DFT results

formula, symmetry, functional, result
Sr2B3H12Br, #63, DFT-r2SCAN, volumetric mass density 2.21 g/cm^3; energy relative to competing phases 1 meV atom⁻¹; cohesive energy 3.45 eV/atom
MgIrGa2, P42/mnm, DFT-PBE, volumetric mass density 7.94 g/cm^3; energy relative to competing phases -47 meV atom⁻¹; cohesive energy 3.96 eV/atom; DOS(E_F) 0.27 per eV per atom
IrThSi, #109, DFT-PBE, volumetric mass density 11.88 g/cm^3; energy relative to competing phases -18 meV atom⁻¹; cohesive energy 7.08 eV/atom; DOS(E_F) 0.80 per eV per atom
Hf4MoAs3, I4/mcm, DFT-r2SCAN, volumetric mass density 12.19 g/cm^3; energy relative to competing phases 231 meV atom⁻¹; cohesive energy 5.66 eV/atom; DOS(E_F) 0.67 per eV per atom
ZnLiBO3, #9, DFT-r2SCAN, volumetric mass density 3.60 g/cm^3; energy relative to competing phases -1 meV atom⁻¹; cohesive energy 5.22 eV/atom
CsFeBr4, Pnma, r2SCAN+U+rVV10, volumetric mass density 3.84 g/cm^3; energy relative to competing phases 11 meV atom⁻¹
TcEuO3, #140, DFT-r2SCAN, volumetric mass density 8.06 g/cm^3; energy relative to competing phases 23 meV atom⁻¹; cohesive energy 5.81 eV/atom; DOS(E_F) 0.33 per eV per atom
Sn2AlCa2Li, #26, DFT-PBE, volumetric mass density 3.88 g/cm^3; energy relative to competing phases -36 meV atom⁻¹; cohesive energy 3.08 eV/atom; DOS(E_F) 0.16 per eV per atom
lithium magnesium borate, #8, DFT-r2SCAN, volumetric mass density 2.65 g/cm^3; cohesive energy 5.65 eV/atom
Zn4Ti2O, #164, DFT-r2SCAN, volumetric mass density 6.60 g/cm^3; energy relative to competing phases 103 meV atom⁻¹; cohesive energy 3.41 eV/atom; DOS(E_F) 0.59 per eV per atom
KB5C, P4/nmm, DFT-PBE, volumetric mass density 2.47 g/cm^3; cohesive energy 5.85 eV/atom
Cu5Cs18O6Te6, #1, DFT-r2SCAN, volumetric mass density 4.31 g/cm^3; energy relative to competing phases 46 meV atom⁻¹; cohesive energy 2.92 eV/atom